Simulation summary

gas-phase electron–AlHI2 collision process yielding the AlI2⁺ fragment ion, a neutral H atom and 2 free electrons by ωB97M-V//ωB97X-D3(BJ) (remark: not checked against measurements) -> thermochemical reaction threshold ΔE(0 K) 10.58 eV
gas-phase dissociative electron attachment e⁻ + OSiMe3 → SiMe3⁻ + O, parent molecule: trimethylsiloxyl radical by ωB97M-V//ωB97X-D3(BJ) (remark: not checked against measurements) -> thermochemical reaction threshold ΔE(0 K) 4.14 eV
the gas-phase dissociative ionization e⁻ + Al(EtCp)Me → AlMe⁺ + EtCp + 2 e⁻ by PBE0-D3(BJ)//ωB97X-D3(BJ) (remark: not checked against measurements) -> thermochemical reaction threshold ΔE(0 K) 9.73 eV
gas-phase electron-impact dissociative ionization CoCl(NH2) + e⁻ → Cl⁺ + Co(NH2) + 2e⁻ by ωB97M-V//ωB97X-D3(BJ) (remark: not checked against measurements; spin-contaminated) -> thermochemical reaction threshold ΔE(0 K) 17.43 eV
the gas-phase dissociative electron attachment e⁻ + ZrCl3I → ZrCl2I + Cl⁻ by CCSD(T)//ωB97X-D3(BJ) (remark: not checked against measurements) -> thermochemical reaction threshold ΔE(0 K) 1.36 eV
dissociative attachment process e + SnFBr → F⁻ + SnBr in the gas phase by r2SCAN-D4//ωB97X-D3(BJ) (remark: not checked against measurements) -> thermochemical reaction threshold ΔE(0 K) 1.78 eV
S⁻ formation via the gas-phase ion-pair process CrS + e → S⁻ + Cr⁺ + e by CCSD(T)//ωB97X-D3(BJ) (remark: not checked against measurements) -> thermochemical reaction threshold ΔE(0 K) 7.92 eV
the gas-phase dissociative ionization e⁻ + Zr(OMe)2 → Zr(OMe)⁺ + OCH3 + 2 e⁻ by B2GP-PLYP-D3(BJ)//ωB97X-D3(BJ) (remark: not checked against measurements; a ground state's spin is unsure) -> thermochemical reaction threshold ΔE(0 K) 10.87 eV
reaction Ti(O)H(g) + e⁻ → TiO⁻(g) + H(g) by ωB97M-V//ωB97X-D3(BJ) (remark: not checked against measurements) -> thermochemical reaction threshold ΔE(0 K) 1.44 eV
gas-phase electron–Ir(O)H collision process yielding the IrH⁺ fragment ion, a neutral O atom and 2 free electrons by PBE0-D3(BJ)//ωB97X-D3(BJ) (remark: not checked against measurements) -> thermochemical reaction threshold ΔE(0 K) 13.42 eV
gas-phase dissociative electron attachment e⁻ + Si(OEt)2 → Si(OEt) + OEt⁻ by CCSD(T)//ωB97X-D3(BJ) (remark: not checked against measurements) -> thermochemical reaction threshold ΔE(0 K) 3.16 eV
gas-phase electron-impact dissociative ionization CHFCl + e⁻ → H⁺ + CFCl + 2e⁻ by r2SCAN-D4//ωB97X-D3(BJ) (remark: not checked against measurements) -> thermochemical reaction threshold ΔE(0 K) 17.01 eV
gas-phase dissociative electron attachment e⁻ + Ti(NMe2)2 → Ti(NMe2)⁻ + NMe2 by r2SCAN-D4//ωB97X-D3(BJ) (remark: not checked against measurements) -> thermochemical reaction threshold ΔE(0 K) 3.00 eV
the gas-phase dissociative ionization e⁻ + SiHMe(OEt)2 → SiH(OEt)2 + CH3⁺ + 2 e⁻ by B2GP-PLYP-D3(BJ)//ωB97X-D3(BJ) (remark: not checked against measurements) -> thermochemical reaction threshold ΔE(0 K) 13.73 eV
the gas-phase dissociative ionization e⁻ + SnCl4(OMe2) → SnCl3(OMe2)⁺ + Cl + 2 e⁻ by ωB97M-V//ωB97X-D3(BJ) (remark: not checked against measurements) -> thermochemical reaction threshold ΔE(0 K) 10.38 eV
gas-phase dissociative electron attachment e⁻ + InMe3 → InMe2⁻ + CH3 by PBE0-D3(BJ)//ωB97X-D3(BJ) (remark: not checked against measurements) -> thermochemical reaction threshold ΔE(0 K) 1.44 eV
dissociative attachment process e + TeI3 → I⁻ + TeI2 in the gas phase by PBE0-D3(BJ)//ωB97X-D3(BJ) (remark: not checked against measurements) -> thermochemical reaction threshold ΔE(0 K) -2.15 eV
dissociative attachment process e + SnCl3(OCH2CF3) → Cl⁻ + SnCl2(OCH2CF3) in the gas phase by ωB97M-V//ωB97X-D3(BJ) (remark: not checked against measurements) -> thermochemical reaction threshold ΔE(0 K) -0.04 eV
gas-phase electron-impact dissociative ionization LuBr3 + e⁻ → Br⁺ + LuBr2 + 2e⁻ by r2SCAN-D4//ωB97X-D3(BJ) (remark: not checked against measurements) -> thermochemical reaction threshold ΔE(0 K) 16.43 eV
the gas-phase dissociative electron attachment e⁻ + V(vinyl)Cl3 → VCl3 + C2H3⁻ by r2SCAN-D4//ωB97X-D3(BJ) (remark: not checked against measurements) -> thermochemical reaction threshold ΔE(0 K) 1.82 eV
gas-phase dissociative ionization e⁻ + TaF4(SMe) → TaF3(SMe) + F⁺ + 2 e⁻ by r2SCAN-D4//ωB97X-D3(BJ) (remark: not checked against measurements) -> thermochemical reaction threshold ΔE(0 K) 23.57 eV
gas-phase ion-pair formation e⁻ + GeMe(OH) → Ge(OH)⁺ + CH3⁻ + e⁻ by ωB97M-V//ωB97X-D3(BJ) (remark: not checked against measurements) -> thermochemical reaction threshold ΔE(0 K) 9.50 eV
gas-phase electron–MoCl4I collision process yielding the MoCl4⁺ fragment ion, a neutral I atom and 2 free electrons by PBE0-D3(BJ)//ωB97X-D3(BJ) (remark: not checked against measurements) -> thermochemical reaction threshold ΔE(0 K) 9.49 eV
gas-phase dissociative electron attachment e⁻ + SiEt2 → SiEt + C2H5⁻ by r2SCAN-D4//ωB97X-D3(BJ) (remark: not checked against measurements) -> thermochemical reaction threshold ΔE(0 K) 3.14 eV